First-principles data

[r2SCAN+rVV10] PtLa4Te2S (space group #10): absorptive part of the interband relative permittivity at 0.5 eV = 40, absorptive part of the interband relative permittivity at 0.75 eV = 23, absorptive part of the interband relative permittivity at 1 eV = 13, absorptive part of the interband relative permittivity at 1.25 eV = 8.5, absorptive part of the interband relative permittivity at 1.5 eV = 8.1, absorptive part of the interband relative permittivity at 2 eV = 4.1
[r2SCAN meta-GGA] Zn6AuAg5 (space group #71): wavelength at the reflectance minimum = 470 nm, R_min at the reflectivity dip = 57 %
[r2SCAN+U] Rb2Mn2S3O12 (space group #198): valence-band separation E_v1 − E_v2 within the VBM spin channel = 0.00 eV
[r2SCAN shifted to the HSE06 gap+SOC] Rb3HPo (space group Pm-3m): optical absorption coefficient for vertical transitions at a wavelength of 589 nm = 0.00 per μm, ideal solar cell efficiency for a 0.5 μm thick absorber with direct absorption only = 15.1 %
[r2SCAN meta-GGA] WAg2O2F4 (space group #60): average Bader volume of Ag = 19.8 Å3, average Bader volume of W = 9.0 Å3, average Bader volume of O = 15.0 Å3, average Bader volume of F = 14.3 Å3
[r2SCAN meta-GGA] MnGe2 (space group #140): N(E_F) = 0.46 per eV per atom
[r2SCAN meta-GGA] Nd2PrLaO4Se3 (space group #38): volume per atom = 20.5 Å³/atom
[r2SCAN meta-GGA] Al2ZnPd4Y (space group #166): ΔE_f = -0.81 eV atom⁻¹
[r2SCAN meta-GGA] η-Hf3N2: average Bader volume of Hf = 14.4 Å3, average Bader volume of N = 12.1 Å3
[r2SCAN+rVV10] ZrCe3Tl3Se8 (space group #166): Ce-site μ_spin magnitude (incl. SOC) = 1.00 μ_B, net spin magnetic moment including spin–orbit interaction = 2.97 μB per formula unit
[r2SCAN meta-GGA] AlZn2Ni9 (space group #123): R(450 nm) = 62 %, R(550 nm) = 67 %, R(633 nm) = 67 %, R(650 nm) = 67 %
[r2SCAN meta-GGA] Al2GaPd8 (space group #12): Al quadrupolar coupling magnitude = 4.16 MHz, highest Al NQR frequency = 1.14 MHz